Computed values

crystal	symmetry	case	method	remark	result
adlayer of EtCp on Ni/Si-terminated NiSi(111)	-	supercell area of 1.16 nm²	rev-vdW-DF2	-	work function (0.9 per nm²) 4.15 eV; mean Bader charge per adsorbate (0.9 per nm²) -1.70 e; work function (1.7 per nm²) 3.97 eV; mean Bader charge per adsorbate (1.7 per nm²) -1.74 e; work function (2.6 per nm²) 3.71 eV; mean Bader charge per adsorbate (2.6 per nm²) -1.76 e
t-HfO2 (110) slab in vacuum (P42/nmc, 6 cation layers)	-	orientation given for a 3.6 × 3.6 × 5.2 Å bulk cell, each surface with 1 NH in place of 1 O per 26 Å²	r2SCAN on r2SCAN+rVV10 geometries	not checked against measurements	energy of the crystal that it was cut from relative to the bulk monoclinic (P21/c) phase 147.5 meV per cation
bare Mo(110) surface	-	reaction F* + SiMe3* → SiMe3F (ligand's removal by a reducing agent's fragment; following SiMe3F → SiMe3* + F*; the grafted Si is bonded to three Mo of the surface), 1.12 nm² supercell	RPBE//r2SCAN+rVV10	not checked against measurements	reaction energy (to the separated products) -0.21 eV; reaction energy (to the adsorbed products, before desorption) 0.03 eV; desorption energy of the gaseous product -0.23 eV
a-SiO2 (4.1 OH/nm²)	-	band of the antisymmetric Si-O stretch of O bonded to two Si (mixed with the Si-O stretch of OH bonded to Si; the lower in wavenumber of 2 such; one mode per cell) at the reacting site after the step O-H* + O-SiMe2(NMe2)* → (O)2SiMe2* + HNMe2 (earlier: SiMe2(NMe2)2 binds at O-H and loses NMe2 as HNMe2), 1.5 nm² surface cell	GGA-PBEsol	such values missed their lab check in r2SCAN+rVV10; one small patch, and a learned potential made the glass; the product may have lower forms	harmonic wavenumber 918 cm-1
reaction Ru(dmpd)2* → Ru(dmpd)* + dmpd* on Ru(10-11)	-	dmpd: 2,4-dimethylpentadienyl	harmonic transition-state theory on r2SCAN+rVV10//rev-vdW-DF2	the same calculation in rev-vdW-DF2 missed its lab check on barriers; the path may rise further; only an estimate, as no saddle converged	log10 of the forward rate constant in s⁻¹ (200 °C) 10.7; log10 of the forward rate constant in s⁻¹ (300 °C) 11.0; log10 of the forward rate constant in s⁻¹ (400 °C) 11.2; log10 of the backward rate constant in s⁻¹ (300 °C, per site at unit coverages) -31.5; log10 of the reaction probability per collision from the gas (300 °C) 0.0
C	Fd-3m	Cu on C's site, charge -1, spin 1, about C2v symmetry, nucleus: C with 4 C at 1.53 to 1.55 Å, 3.86 Å from the atom with the most spin, mean of 4 alike	r2SCAN on HSE06 geometries	-	net spin on the atom (in its Voronoi cell) 0.017 electrons
Si	-	substitutional boron impurity complexed with a substitutional gold impurity, charge +1, spin 1/2, about C3v symmetry, nucleus: Si with 4 Si at 2.35 to 2.38 Å, 7.92 Å from the atom with the most spin, mean of 3 alike	PBEsol on HSE06 geometries	sensitive to the k-mesh	net spin on the atom (in its Voronoi cell) 0.009 electrons
amorphous InGaZnO4	-	O atom (bonded to 1 In and 3 Zn; 3.50 Å from the defect) at interstitial H (charge +1; as a hydroxyl; nearest metals Zn at 2.4 Å, Zn at 2.5 Å, Zn at 2.5 Å, In at 2.7 Å and Ga at 2.9 Å)	LAK on r2SCAN geometries	such values missed their lab check; a learned potential made the glass	quadrupole coupling C_Q of ¹⁷O -2.22 MHz
α-Al2O3	R-3c, #167	substitutional rhenium impurity at the aluminum site	r2SCAN with HSE06 band edges	such peaks were too low in GaN	emission peak if radiative (hole capture at charge 0) 3.72 eV
gaseous Al(NEt2)3	-	name: tris(diethylamido)aluminium	ωB97M-V//ωB97X-D3(BJ)	not checked against measurements; the ion is at best metastable	adiabatic electron affinity -0.33 eV; anion vertical detachment energy 0.65 eV
orthorhombic IrSi(001) surface	Pnma, #62	outer planes as cut: Ir/Si/Si/Ir at depths of 0.0/0.9/1.7/2.6 Å, axes: 5.6 × 3.3 × 6.3 Å	r2SCAN+rVV10//rev-vdW-DF2	not checked against measurements	surface energy 3.24 J/m2
Hf-doped InGaZnO4 (R3m, 11.1% of In sites substituted, 1.4×10²¹ cm⁻³)	-	periodically doped crystal, Ga and Zn segregated by layer, neutral dopants in a Cs configuration, cell held at the pristine r2SCAN size and shape, no spin-orbit interaction	LAK on r2SCAN geometries	the same calculation in HSE06 missed its lab check; another form is close in energy, and other methods may prefer it	rise of the absorption edge (undoped host with as many electrons in rigid bands) 1.323 eV; optical effective mass (undoped host with as many electrons in rigid bands) 0.466 m_e; unscreened plasma energy (undoped host with as many electrons in rigid bands) 2.01 eV
monoclinic (P21/c) ZrO2 with La on 3.12% of the cation sites, Y on 3.12% of the cation sites and compensating vacancies on 1.56% of the O sites	-	stress-free, one quasi-random Zr30LaYO63 cell	r2SCAN+rVV10	-	density 5.813 g/cm³; effective polar phonon frequency 338 cm-1
Cl* on Al/Ni-terminated NiAl(110)	-	Cl areal density 1.4 nm⁻², minimum-energy site	rev-vdW-DF2	-	height of Cl above the clean surface's top atoms 1.74 Å; distance from Cl to the nearest Al 2.32 Å; distance from Cl to the nearest Ni 2.48 Å; Bader charge of Cl -0.69 e
Ir	-	substitutional copper impurity	RPBE	the same calculation in PBEsol missed its lab check	relaxation volume -1.6 Å³; slope of the formation energy with tensile biaxial strain in the (111) plane 50 meV/%; slope of the formation energy with tensile strain under uniaxial stress along [100] 15 meV/%
B sitting interstitially at the (211) twin boundary in MoSi2 (C11b structure)	-	ground-state solute position, one solute per 0.85 nm² of boundary	r²SCAN	-	shortest B-Si distance from the solute 1.90 Å; shortest B-Mo distance from the solute 2.10 Å; Bader charge of the B solute -1.15 e; Voronoi volume of the B solute 10.8 Å³